formula & symmetry & system & functional & remark & result & measured \\
\hline
ordered CdSe$_{0.6}$Te$_{0.4}$ & Immm & - & SCAN+rVV10 & - & formation enthalpy -0.45 eV/atom & - \\
Na2HgSiS4 & I-42m & -1.5% uniaxial strain along [110] & DFT (LDA) & - & average volume per atom 23.0 Å3/atom & - \\
B4P2AsSb & Amm2 & at 5 GPa & DFT (r2SCAN) & - & lattice constant a 3.334 Å; lattice parameter b 6.679 Å; c lattice constant 9.499 Å; mass density 4.740 g/cm3; mean NN distance 2.002 Å; minimum distance from As to its nearest neighbors 2.054 Å & - \\
AuS$_2$Br & C222$_1$ & - & r²SCAN+D4 & - & formation enthalpy -0.21 eV/atom & - \\
CrB-type yttrium monosilicide & - & -3% uniaxial deformation along [010] & optPBE-vdW & - & average volume per atom 21.4 Å3/atom & - \\
tantalum & Im-3m & +2.4% uniaxial deformation along [111] & r²SCAN+SOC & - & ρ$_{0λ}$ within the basal plane 4.426 10⁻¹⁶ Ω m²; ρλ along the c-axis 4.298 10⁻¹⁶ Ω m²; strain-induced change in total energy 6.536 meV per atom; uniaxial stress (+ tensile, − compressive) 4.883 GPa & - \\
ZrTi2N3 & P4/mmm & - & DFT (r2SCAN) & - & density of states N(E) averaged over approximately E$_F$ ± 0.4 eV 0.398 states/eV per atom & - \\
W$_3$Ge & P4/mmm & - & hybrid DFT (HSE06) & - & average volume per atom 15.4 Å3/atom & - \\
silver gallium selenide & P4$_2$/m & - & DFT (PBEsol) & - & elastic stiffness constant C$_{33}$ 41.35 GPa; elastic stiffness constant C$_{44}$ 0.69 GPa; Poisson's ratio (Hill) 0.320 & - \\
Rb$_2$H$_2$S & C2/c & - & DFT (r2SCAN) & - & average volume per atom 23.6 Å3/atom & - \\
monoclinic indium monoselenide & C2/m & +2.25% shear, axes [010] and [100] & r²SCAN50 & - & calculated bandgap 3.76 eV & unstrained InSe (phase not stated): band gap = 1.3 eV (300 K) \\
CoCu7 & Fm-3m & - & DFT (r2SCAN) & not the ground state; doubtful & formation enthalpy 0.06 eV/atom & - \\